Calculations on HfMoSi2C4 (space group #156) (-2% equibiaxial strain in (0001)) with HSE03 yield a ΔE vs. the undeformed cell of 13.60 meV/atom and an average in-plane stress (σxx + σyy)/2 (tensile > 0) of -8.977 GPa.